Simulation summary

A surface F atom (bonded to Hf; 0.4 Å below the adsorbate-free surface's top heavy atom; one of 2 alike) beside intact adsorbed acetone on fluorinated monoclinic HfO2(-111) surface (18.3 F/nm²) (coverage 0.76 per nm²) was studied in HSE06 ΔSCF on r2SCAN+rVV10 geometries (remark: its lab check passed, but had no case like this; the surface is metastable, as it has a lower form; a bond of the surface opens), where its BE(F 1s) relative to E_vac of the surface prior to adsorption (single-line experimental calibration) equals 691.17 eV.